Simulation summary

| Compound | Symmetry | observed | Method | Result |
|---|---|---|---|---|
| La2S3 | Pnma | density = 5 g/cm³ (orthorhombic); La2S3 (phase not stated): band gap = 2.7 eV; La2S3 (γ, Th3P4-defect structure, I-43d): optical gap = 2.8 eV | HSE06 | calculated min. direct gap 1.74 eV; bandgap calculated with spin–orbit coupling (SOC) 1.69 eV; mass density 4.97 g/cm3; energy relative to the most stable decomposition products -60 meV per atom |
| osmium digermanide (OsGe2) | C2/m, no. 12 | density = 11.9 g/cm³ (monoclinic, X-ray density) | r²SCAN | mass density 11.83 g/cm3; energy relative to the most stable decomposition products -11 meV per atom; cohesive energy 5.35 eV per atom; total DOS at the Fermi energy 0.09 per eV per atom |
| Sr2Al2O5 | Ima2, no. 46 | - | r²SCAN | ΔEf -3.21 eV per atom |
| Zr4TaC5 | I4/mmm, no. 139 | - | r²SCAN | mass density 7.97 g/cm3; energy relative to the most stable decomposition products 24 meV per atom; cohesive energy 7.83 eV per atom; total DOS at the Fermi energy 0.20 per eV per atom |